DFT results

PET-OMat-S (machine-learned potential) run on Ga2AlN2Sb [P3m1] finished: lowest optical phonon at the zone centre (negative if imaginary) = 40.26 cm⁻¹
SevenNet-l3i5 (machine-learned potential) run on ZrCr3N4 [R-3m] finished: lowest optical phonon at the zone centre (negative if imaginary) = -166.3 cm⁻¹
PET-OMat-S (machine-learned potential) run on vacancy-ordered double perovskite Cs2SnCl6 finished: lowest optical phonon at the zone centre (negative if imaginary) = 37.29 cm⁻¹
PBEsol run on WC [Fm-3m], (110) in-plane biaxial strain of -1% finished: lowest optical phonon at the zone centre (negative if imaginary) = 420.0 cm⁻¹
r2SCAN run on ZrSiTe, two-dimensional (2D) nanosheet (remark: doubtful: differences from other cells or methods may come from unequal k-meshes, smearings or other settings) finished: lowest optical phonon at the zone centre (negative if imaginary) = 64.50 cm⁻¹
MACE-MPA-0 (machine-learned potential) run on CdHgPBr [Pmm2], uniaxial [010] strain of +1.5% finished: lowest optical phonon at the zone centre (negative if imaginary) = 47.30 cm⁻¹
LDA run on filled skutterudite CeRu4P12, external pressure of 4 GPa finished: lowest optical phonon at the zone centre (negative if imaginary) = 92.34 cm⁻¹
r2SCAN run on RbNaSe [F-43m] (remark: doubtful) finished: lowest optical phonon at the zone centre (negative if imaginary) = 115.9 cm⁻¹
rVV10 run on Pb2BiNbO6 [Pmm2] finished: lowest optical phonon at the zone centre (negative if imaginary) = -127.7 cm⁻¹
rigid-ion Morse (force field) run on ordered Ge0.5Si0.5O2 [Cmmm], uniaxially strained by +2.4% along [001], zero transverse strain finished: lowest optical phonon at the zone centre (negative if imaginary) = 90.85 cm⁻¹
PET-MAD-S 1.6 (machine-learned potential) run on LaAlPAs [Pmm2] finished: lowest optical phonon at the zone centre (negative if imaginary) = -44.53 cm⁻¹
PBE run on anatase TiO2 [I41/amd], -1.2% biaxial strain in the (001) plane finished: lowest optical phonon at the zone centre (negative if imaginary) = 142.8 cm⁻¹, mean electronic relative permittivity = 6.664, long-wavelength refractive index (mean over directions) = 2.582, birefringence (extraordinary less ordinary index) = -0.119 [measured: unstrained TiO2 (anatase, I41/amd): electronic permittivity = 6.25 (single crystal, from square of refractive index), refractive index = 2.55 (visible), size of the birefringence = 0.0732 (at 589 nm, 298 K)]